Task: estimate the GGA-PBEsol result for a Rh self-adatom on Rh(111) with 25 at.% Ta in the outermost layer (remark: the added element's arrangement is assumed).
Answer: minimum adatom–Rh distance at the TS of the lowest-barrier hop 2.41 Å, height above the topmost atom of the clean surface at the saddle point of the lowest-barrier hop 1.93 Å, Bader charge at the saddle point of the lowest-barrier hop -0.11 e and absolute Hirshfeld spin moment of the adatom at the saddle point of the easiest hop 0.00 μB

Task: estimate the r²SCAN result for Sb on N's site in wurtzite GaN in P63mc (charge 0, atom: N with 4 Ga at 1.96 to 1.97 Å, 5.1 Å from the defect).
Answer: QTAIM atomic charge of N in the ground state -1.63 e and change in N Bader charge relative to the perfect crystal -0.02 e

Task: estimate the HSE06-D3//r²SCAN+rVV10 result for Hf(NMe2)4 adsorbed on aminated monoclinic HfO2(001), with 3.8 bridging NH2 and 3.8 bridging OH per nm² (coverage 0.95 per nm², reacted: HfC8H25N4 (with H from the surface, on N and O)) (remark: not checked against measurements; the surface is metastable, as it has a lower form; other products may be lower).
Answer: reaction energy for chemisorption from the gas, with reaction at the surface (negative = exothermic) -2.11 eV

Task: estimate the r²SCAN on r²SCAN+rVV10 geometries result for a C atom (bonded to O and S, and to 3 Ru of the surface) of intact adsorbed COS on Ru(0001), with a quarter layer of O in hcp hollows (2×2) (coverage 0.99 per nm²) (remark: partly dissociated, with a bond stretched by over 18%; at best metastable, as a reacted form is lower).
Answer: atoms-in-molecules (AIM) charge on C in the ground state 0.60 e, Bader atomic charge q(C) in the core-hole final state, hole charge counted -0.19 e and ΔN_Bader of the adsorbate (core-hole state minus ground state, overestimates charge transfer) 1.07

Q: What does r²SCAN with HSE06 band edges give for interstitial Mn in 3C-SiC in F-43m (with the pure elements as reservoirs) (remark: a lower state may be missing; not checked against measurements)?
A: The formation energy with the Fermi level at midgap is 4.36 eV and the defect charge state q (EF at midgap) is 2 e.

Task: estimate the r²SCAN+rVV10 on rescaled rev-vdW-DF2 geometries result for one Ni-for-Si substitution 0.5 Å deep in tetragonal WSi₂(112) with Si termination (remark: the same calculation in rev-vdW-DF2 missed its lab check on pure metals).
Answer: substitution energy E_sub (Ni from FM bulk Ni, Si to bulk Si) 0.05 eV and E_seg (vs. equivalent site 4.4 Å deep, negative when this site is preferred) -1.51 eV

Q: What does LAK on r²SCAN geometries give for an O atom (bonded to 2 In and 1 Ga; 2.88 Å from the defect) at interstitial H (charge -1; as a hydroxyl; nearest metals Zn at 2.4 Å, Ga at 2.4 Å, Ga at 2.8 Å, Ga at 3.4 Å and Ga at 3.6 Å) in amorphous InGaZnO4 (cooled at 270 K/ps) (remark: such values missed their lab check; a learned potential made the glass; metals trap two of the electrons, and in HSE06 such forms are almost never as stable as charge +1; includes a lasting rearrangement of the glass)?
A: The ¹⁷O quadrupole coupling C_Q (eQV_zz/h) is 5.56 MHz.

Q: What does HSE06 on r²SCAN+rVV10 geometries give for Gd(Hf) substitutional point defect at the 180° domain wall with (100) wall plane in FE orthorhombic Pca2_1 HfO₂ (with the tetragonal pattern reversed and the polar layers in register, charge -1, defect at (0, 0, 0) of the non-polar parent's cell, one defect per 51 Å² of wall, wall moving with oxygen crossing the cation plane) (remark: not checked against measurements)?
A: The clean-wall barrier for an equal wall area is 0.097 eV.

Q: What does PBE0-D3(BJ)//ωB97X-D3(BJ) give for the gas-phase dissociative ionization e⁻ + SiH2(OMe2) → SiH(OMe2)⁺ + H + 2 e⁻ (remark: not checked against measurements)?
A: The thermochemical reaction threshold ΔE(0 K) is 9.20 eV.

Task: estimate the ωB97M-V without VV10//ωB97X-D3(BJ) result for gaseous BrF2 (name: bromine difluoride) (remark: not checked against measurements).
Answer: mean static electronic polarizability volume α′ 4.53 Å3

Task: estimate the DFT-LDA result for polar orthorhombic (Pca21) HfO2 with Zr on 75% of the cation sites (stress-free, one quasi-random Zr24Hf8O64 cell).
Answer: unit-cell edge length a 5.206 Å, b lattice parameter 5.007 Å and c lattice parameter 5.022 Å

Q: What does PBEsol on HSE06 geometries give for an O vacancy (charge 0; 2.1 Å into the amorphous SiO2 from the interface; nearest its centre are Si at 1.3 Å, Si at 1.4 Å and O at 2.1 Å) in a stack of o-Hf₀.₅Zr₀.₅O₂(100)/a-SiO₂ heterostructure (remark: atoms' shifts narrowly missed their lab check; one small model of the interface; the alloy is an ordered stand-in)?
A: The defect-induced initial-state Si 2p core-level shift for one atom 1.3 Å from the defect center is 0.05 eV, the defect-induced initial-state Si 2p core-level shift for one atom 1.4 Å from the defect center is -0.06 eV, the defect-induced initial-state O 1s core-level shift for one atom 2.1 Å from the defect center is 0.26 eV, the initial-state O 1s binding-energy shift caused by the defect (mean over 2 atoms 2.5 Å from the defect's centre, the 3rd highest in value of 3 sorts there) is -0.03 eV, the change in O 1s binding energy on introducing the defect (initial-state model, single-atom value, 2nd highest among 3 kinds of site 2.5 Å from the defect centre) is 0.05 eV and the defect-induced O 1s XPS binding energy shift in the initial-state approximation for the one atom of the highest-valued of 3 types located 2.5 Å from the center of the defect is 0.15 eV.

Task: estimate the r²SCAN+rVV10 result for the reaction HfCp2Me2 → Hf(C5H5)2Me* + Me* (HfCp2Me2 = bis(cyclopentadienyl)dimethylhafnium) at a full inhibitor layer of 3-hexyne (bound by hexyne → C6H9* + ½ H2; 3.4 per nm²), less one molecule per cell, on bare W(110) (1.48 nm² cell) (remark: not checked against measurements; other bonds change too).
Answer: final-state energy with products adsorbed, relative to reactants at infinite separation 0.44 eV

Task: estimate the r²SCAN result for the F_{O}–F_{O} center in monoclinic ordered Hf₀.₅Zr₀.₅O₂ in Pc (polar orthorhombic phase, Hf and Zr in alternate (001) planes, charge -2, on the O site with 2 Zr at 2.04 to 2.16 Å and 1 Hf at 2.13 Å and the O site with 2 Zr at 2.03 to 2.16 Å and 1 Hf at 2.13 Å, atom: Zr with 6 O at 2.20 to 2.88 Å and 2 F at 2.20 to 2.31 Å, 2.2 Å from the defect).
Answer: QTAIM atomic charge of Zr in the ground state 1.66 e and change in Zr Bader charge relative to the perfect crystal -1.01 e

Q: What does r²SCAN give for a Gaᵢ center in cubic cobalt disilicide in Fm3̄m (remark: not checked against measurements)?
A: The formation energy relative to the most stable Ga site in the extreme Co-rich limit, where a native defect has zero formation energy is 2.09 eV, the formation energy relative to the most stable Ga site in the extreme Si-rich limit, where a native defect has zero formation energy is 2.00 eV and the defect formation energy relative to the lowest-energy Ga site, with chemical potentials halfway between their extremes is 1.86 eV.

Q: What does LAK give for N_O in a stack of (001)-oriented m-HfO₂ between (001)-oriented Ti₃AlC electrodes (site coordinated to 2 Hf and 1 Ti, 1.7 Å from the electrode's surface plane at interface 1, 7.5×10¹³ cm⁻²) (remark: one site in one model; the defect moves or rebonds away from this site; not checked against measurements)?
A: The ΔEf at the gate-electrode Fermi level, N₂ and O₂ molecules as references is 2.45 eV.